NbO6Sr2Ti (P4/mmm, no. 123) by MACE-MPA-0 (machine-learned potential) → frequency of the lowest Γ-point optical mode (negative values denote imaginary frequencies) 72.76 1/cm
CuAu-ordered GaAs0.5P0.5 (P-4m2, no. 115) by GFN1-xTB (tight binding) → frequency of the lowest Γ-point optical mode (negative values denote imaginary frequencies) 75.24 1/cm
C3Si (P-4m2, no. 115), +2% biaxial strain in the (001) plane, other dimensions held by PBEsol → frequency of the lowest Γ-point optical mode (negative values denote imaginary frequencies) 468.3 1/cm, ε_∞ (isotropic average) 7.220
MoPtSe4 (P-6m2, no. 187) by rVV10 → frequency of the lowest Γ-point optical mode (negative values denote imaginary frequencies) 18.95 1/cm
C6Si3TaZr2 (P3m1, no. 156) by PET-MAD-S 1.6 (machine-learned potential) → frequency of the lowest Γ-point optical mode (negative values denote imaginary frequencies) 37.67 1/cm
O4SZn (F-43m, no. 216), at 1.5 GPa by PBEsol → frequency of the lowest Γ-point optical mode (negative values denote imaginary frequencies) -138.8 1/cm
TiNbSi2 (Immm), -3.6% uniaxial strain along [010], other dimensions held by PET-MAD-S 1.6 (machine-learned potential) → frequency of the lowest Γ-point optical mode (negative values denote imaginary frequencies) 76.89 1/cm
Cl2Co, two-dimensional crystal, -0.75% uniaxial strain along a shortest lattice vector by PBEsol → frequency of the lowest Γ-point optical mode (negative values denote imaginary frequencies) 156.6 1/cm
C (Fmmm), +2% uniaxial strain along [100] by rev-vdW-DF2 → frequency of the lowest Γ-point optical mode (negative values denote imaginary frequencies) 855.4 1/cm
Ge2O6SnTi (P4/mmm, no. 123) by MACE-MPA-0 (machine-learned potential) → frequency of the lowest Γ-point optical mode (negative values denote imaginary frequencies) -248.9 1/cm
ordered Nb0.75Ta0.25Co3 (R-3m, no. 166) by SevenNet-0 (machine-learned potential) → frequency of the lowest Γ-point optical mode (negative values denote imaginary frequencies) 65.53 1/cm
LiMgAgSn (F-43m) by optB88-vdW → frequency of the lowest Γ-point optical mode (negative values denote imaginary frequencies) 112.9 1/cm
CsGe3P3 (Pmc21, no. 26) by SevenNet-l3i5 (machine-learned potential) (remark: doubtful: it relaxed to a cell whose proportions differ from the given one's by over 8%) → frequency of the lowest Γ-point optical mode (negative values denote imaginary frequencies) 25.30 1/cm
anatase O2Ti, -1% biaxial strain in the (001) plane by Buckingham (force field) → frequency of the lowest Γ-point optical mode (negative values denote imaginary frequencies) 222.1 1/cm
Mg3ZnO4 (P4/mmm) by PBEsol → frequency of the lowest Γ-point optical mode (negative values denote imaginary frequencies) 146.2 1/cm, ε_∞ (isotropic average) 3.662, direction-averaged n(0) 1.914, birefringence Δn (n_e − n_o) -0.026
hexagonal delafossite CuO2Sc by PBE → frequency of the lowest Γ-point optical mode (negative values denote imaginary frequencies) 52.58 1/cm, ε_∞ (isotropic average) 5.860
Ag3BrCl2 (P-6m2, no. 187) by MACE-MPA-0 (machine-learned potential) → frequency of the lowest Γ-point optical mode (negative values denote imaginary frequencies) -33.12 1/cm
AgAl2Co (P4/mmm, no. 123), -1.2% biaxial strain in the (001) plane by PET-OMat-S (machine-learned potential) → frequency of the lowest Γ-point optical mode (negative values denote imaginary frequencies) 80.53 1/cm
Hf2N5Nb2W (Immm, no. 71) by SevenNet-0 (machine-learned potential) → frequency of the lowest Γ-point optical mode (negative values denote imaginary frequencies) -201.2 1/cm
Fe2Ni5Pt (Pmmm, no. 47) by EAM (force field) → frequency of the lowest Γ-point optical mode (negative values denote imaginary frequencies) 111.5 1/cm
Ge2MgO6Te (Fm-3m, no. 225) by MACE-MPA-0 (machine-learned potential) → frequency of the lowest Γ-point optical mode (negative values denote imaginary frequencies) -262.5 1/cm
CsOSeTi (Pmm2, no. 25) by MACE-MPA-0 (machine-learned potential) (remark: doubtful: it relaxed to a cell whose proportions differ from the given one's by over 8%) → frequency of the lowest Γ-point optical mode (negative values denote imaginary frequencies) 48.86 1/cm
ordered Zr0.5Ti0.5O2 (P-4m2, no. 115), at 2.5 GPa by PBEsol → frequency of the lowest Γ-point optical mode (negative values denote imaginary frequencies) -142.0 1/cm
PtGe2 (Cmce) by LDA → frequency of the lowest Γ-point optical mode (negative values denote imaginary frequencies) 60.61 1/cm
CoIrPt2Si8 (R3m, no. 160) by PET-OMat-S (machine-learned potential) → frequency of the lowest Γ-point optical mode (negative values denote imaginary frequencies) 31.33 1/cm
SSn, two-dimensional crystal by PBE → frequency of the lowest Γ-point optical mode (negative values denote imaginary frequencies) 43.52 1/cm
S2W (P63/mmc, no. 194), +4.5% uniaxial strain along [1-100] by GFN1-xTB (tight binding) → frequency of the lowest Γ-point optical mode (negative values denote imaginary frequencies) 21.02 1/cm
MnO6RuY2 (Fm-3m, no. 225) by LDA → frequency of the lowest Γ-point optical mode (negative values denote imaginary frequencies) -331.0 1/cm
antiferrodistortive O3SrTi, -2.4% biaxial strain in the (001) plane by PBE → frequency of the lowest Γ-point optical mode (negative values denote imaginary frequencies) -193.8 1/cm, ε_∞ (isotropic average) 6.312, direction-averaged n(0) 2.512, birefringence Δn (n_e − n_o) -0.028 [measured: unstrained O3SrTi (Pm-3m): electronic permittivity = 6.1 (from refractive index squared); unstrained O3SrTi (cubic, Pm-3m): refractive index = 2.41 (mean index); unstrained O3SrTi (phase not stated): size of the birefringence = 0.001 (single crystal, 99% 18O-substituted, ferroelectric, approximate low-temperature maximum, zero field, rotating analyzer)]
CdZnTe2 (P-4m2), -1.5% uniaxial strain along [100] by bond-order (force field) → frequency of the lowest Γ-point optical mode (negative values denote imaginary frequencies) 88.30 1/cm
ordered Rb0.75Na0.25LiS (P-43m, no. 215) by PET-OMAD-S+D3(BJ) (machine-learned potential) → frequency of the lowest Γ-point optical mode (negative values denote imaginary frequencies) -124.4 1/cm
CdTe3Zn2 (I-4m2, no. 119), +4.5% shear strain between [001] and [110] by PET-MAD-S 1.6 (machine-learned potential) → frequency of the lowest Γ-point optical mode (negative values denote imaginary frequencies) 41.40 1/cm